Simulation summary

formula & symmetry & case & functional & net magnetization [μB/atom] \\
\hline
copper fluoride CuF$_2$ & - & two-dimensional (2D) nanosheet & HSE06 & 0.33 \\
manganese platinum arsenide MnPtAs & F$\bar{4}$3m & magnetic ordering: ferromagnetic & MS2 & 1.36 \\
titanium zirconium nitride TiZrN$_2$ & P$\bar{6}$m2 & with the lattice vectors of HfZrN$_2$ & PBE & 0.15 \\
barium europium nickel phosphide BaEuNi$_4$P$_4$ & C2/m & +2.4% (100) biaxial strain, out-of-plane dimension fixed & PBEsol & 0.70 \\